Calculated properties

## C15 TiCo2 (Fd-3m), Ge substituting for Ti, 25% Ge
GAM results
D(E) averaged from about 0.4 eV below to about 0.4 eV above EF: 1.521 states/eV per atom

## Mg3La4Y(110) slab (P4/mmm), 10.9-Å-thick slab
HSE results
remark: doubtful: it includes the strain energy of another functional's geometry
surface formation energy: 0.81 J/m2

## Sr2Hf3S8 (C2/m), P substituting for S (site 2 of 3), 1 in 16
HSE results
ΔE_sub: 2.82 eV

## Y8GaSe4S3 (R-3m), Cl substitutional on Se (site 2 of 2), 1-in-8 replacement
GGA-PBEsol results
D(E) averaged from about 0.4 eV below to about 0.4 eV above EF: 0.376 states/eV per atom

## AgAu5Cu (Imm2)
PET-OMat-S (machine-learned potential) results
heat of formation: -0.03 eV per atom

## CaZrGe2O7 (C2)
r²SCAN results
remark: doubtful: two programs disagree under PBEsol
average distance from Ge to its 4 nearest neighbors: 1.754 Å

## PdNi2S4 (I41/amd), neutral missing S atom, 28-atom host supercell
N12 results
D(E) averaged from about 0.4 eV below to about 0.4 eV above EF: 0.560 states/eV per atom

## Pt5AgZn4 (P4/mmm), neutral Ag-on-Pt antisite (site 3 of 3), 40-atom cell, from the pure elements
SOGGA results
remark: doubtful: it includes the strain energy of another functional's geometry
defect formation energy: 0.16 eV

## ordered Mg0.75Hg0.25Se (P-43m), Tl substitutional on Hg, 1-in-4 replacement
LDA results
theoretical widest gap in the density of states around EF: 0.764 eV
theoretical E_LUMO − E_HOMO: 0.000 eV

## Y4ScCu5(110) slab (P4/mmm), 4.8-Å-thick slab
r²SCAN results
average nearest-neighbor distance ⟨dNN⟩: 2.675 Å
film thickness t from the outermost nuclear positions: 2.588 Å
minimum nearest-neighbour distance: 2.536 Å

## Ni5SnAs2, (001)-oriented slab, ca. 11 Å thick, in the ordered crystal's own setting, outermost As sites occupied by P
r²SCAN results
theoretical bandgap: 0.00 eV

## AgPd3Zn2Si4 (C2)
PET-OMAD-S (machine-learned potential) results
transverse sound velocity vt of the polycrystalline aggregate: 2.448 km/s
Debye temperature derived from elastic moduli: 324.3 K

## ordered Ga0.5Al0.5Sb (I-42d), As substitutional on Sb, 1-in-16 replacement
HSE12 results
theoretical widest gap in the density of states around EF: 1.443 eV
theoretical E_LUMO − E_HOMO: 1.443 eV

## GeCr2VSeS5 (P1)
HSE results
theoretical bandgap: 0.00 eV

## Ca4IrPt (C2/c)
GGA-PBEsol results
atomic volume: 26.0 Å3/atom

## Co8N (Fm-3m), (111) surface, 16.4 Å film
HSE results
remark: doubtful: the run may have ended in a false, metastable or unconverged electronic or spin state
work function φ: 4.65 eV